Formula & Symmetry & System & Theory & Remark & Result & expt. \\
\hline
InGa2PSb2 & I-4m2, tetragonal & - & r²SCAN & without LO-TO splitting & maximum zone-center phonon frequency (no LO-TO splitting) 312 cm⁻¹ & - \\
SrLaAuSTe2 & Cmcm, orthorhombic & under biaxial strain of -1.6% in the (001) plane & BLYP & - & computed energy band gap 0.9 eV & - \\
Na3ClBr2 & P-3m1, trigonal & - & GGA-PBEsol & without LO-TO splitting & maximum zone-center phonon frequency (no LO-TO splitting) 212 cm⁻¹ & - \\
Ge2As2Te5 & P-3m1 & -0.75% uniaxial strain along [11-20] & DFT-LDA & without LO-TO splitting & maximum zone-center phonon frequency (no LO-TO splitting) 197 cm⁻¹ & - \\
SrPdO3 & P6322 & - & r²SCAN+D3(BJ) & doubtful & electron effective mass 2.17 m0 & - \\
Al2Se5 & I4/m, tetragonal & - & r²SCAN & - & εs 23 & - \\
VSnO4 & Cmmm, orthorhombic & - & HSE & - & computed energy band gap 2.7 eV & - \\
CaO & P63/mmc & - & DFT-LDA & - & computed energy band gap 3.2 eV & CaO (rocksalt, Fm-3m): band gap 6.9 eV \\
AgAsSnS4 & Imma, orthorhombic & - & r²SCAN & - & computed Eg^dir 0.915 eV & - \\
Au3NbSe2STe & Cm & - & GGA-PBEsol & - & E_form -0.3 eV/atom & - \\
La5YCl6 & Cm, monoclinic & - & DFT-LDA & - & electronic DOS in a window of about ±0.4 eV centered on the Fermi energy 0.934 states/eV per atom & - \\
MoSeTe & R3m, rhombohedral & - & rev-vdW-DF2 & - & lowest q = 0 optical phonon frequency ν_opt (minus sign if imaginary) 135.7 cm⁻¹ & - \\
CoPdAgIn & Pmmm, orthorhombic & in the PtPdAgIn lattice & r²SCAN & - & computed energy band gap 0.0 eV & - \\
L12 TiCo3 & - & - & EAM (force field) & without LO-TO splitting & maximum zone-center phonon frequency (no LO-TO splitting) 328 cm⁻¹ & - \\
Ge2N2O & Cmc21 & +1.6% biaxial strain in the (001) plane & r²SCAN & - & energy difference ΔE with respect to the unstrained lattice 4.778 meV/atom; ⟨σ∥⟩ (tension positive) 3.481 GPa & - \\
Ag3SnF7 & Cm, monoclinic & 2 GPa & r²SCAN & - & lowest q = 0 optical phonon frequency ν_opt (minus sign if imaginary) 46.66 cm⁻¹; orientationally averaged electronic relative permittivity εr,∞ 3.067; zero-frequency electronic refractive index (directional average) 1.751 & - \\